Mg on In's site with added H near the interface of amorphous Al2O3 on amorphous In3GaZn2O8, 2.4 Å into the amorphous In3GaZn2O8 from interface 1
functional: TASK
remark: one site in one model; one charge is only metastable; the glass itself may hold the carrier; involves a charge at which the stack's own anions bond to each other; the same calculation in HSE06 missed its lab check
(+2/0) charge transition level above the a-In3GaZn2O8 VBM: -0.24 eV